Calculated properties

Task: estimate the DFT (r2SCAN) result for an O atom (bonded to 2 In and 2 Zn; 3.27 Å from the defect) at interstitial H (charge +1; as a hydroxyl; nearest metals Zn at 2.3 Å, Zn at 2.4 Å, Zn at 2.8 Å, In at 2.9 Å and Zn at 2.9 Å) in amorphous In-Ga-Zn-O (In:Ga:Zn = 4:2:3) (remark: not checked against measurements; a learned potential made the glass; without the cell's charged background, about 0.2 eV higher per unit of positive charge; with the core hole its sign may differ).
Answer: initial-state chemical shift of the O 1s binding energy from its mean in the defect-free film 0.33 eV and O 1s BE shift (initial state only, same atom, defective minus pristine) 0.01 eV

Task: estimate the DFT (r2SCAN) result for an O atom (bonded to 1 In and 3 Zn; 3.23 Å from the defect) at an O vacancy (charge 0; the missing O was bonded to 1 In and 3 Zn; nearest metals Zn at 1.7 Å, In at 1.9 Å, Zn at 2.1 Å, Zn at 2.4 Å and Zn at 3.2 Å) in amorphous In-Zn-O with In:Zn = 1:3 (remark: not checked against measurements; a learned potential made the glass; it may ionize in a larger cell; with the core hole its sign may differ).
Answer: initial-state chemical shift of the O 1s binding energy from its mean in the defect-free film -0.05 eV and O 1s BE shift (initial state only, same atom, defective minus pristine) 0.17 eV

Task: estimate the DFT (r2SCAN) result for an O atom (bonded to 2 In and 1 Ga; 2.82 Å from the defect) at an O vacancy (charge 0; the missing O was bonded to 2 Ga and 1 Zn; nearest metals Zn at 1.3 Å, Ga at 1.6 Å, Ga at 1.7 Å, Ga at 3.5 Å and In at 3.8 Å) in low-density amorphous structure of InGaZnO₄ at 4.75 grams per cubic centimetre (remark: not checked against measurements; a learned potential made the glass; with the core hole its sign may differ).
Answer: initial-state chemical shift of the O 1s binding energy from its mean in the defect-free film -0.06 eV and O 1s BE shift (initial state only, same atom, defective minus pristine) 0.14 eV

Task: estimate the DFT (r2SCAN) result for an O atom (neighbours Ga at 1.81 Å (which has 4 O), Ga at 1.87 Å (4 O), Zn at 1.99 Å (4 O); 3.89 Å from the defect) at interstitial H (charge -1; as H on metal; nearest metals Zn at 1.6 Å, Zn at 1.7 Å, Zn at 2.9 Å, Ga at 3.2 Å and In at 3.5 Å) in amorphous In-Ga-Zn-O (In:Ga:Zn = 1:1:4) (remark: not checked against measurements; a learned potential made the glass; usually not the lowest form at this charge; includes a lasting rearrangement of the glass; without the cell's charged background, about 0.2 eV higher per unit of positive charge; with the core hole its sign may differ).
Answer: initial-state chemical shift of the O 1s binding energy from its mean in the defect-free film 0.50 eV and O 1s BE shift (initial state only, same atom, defective minus pristine) -0.92 eV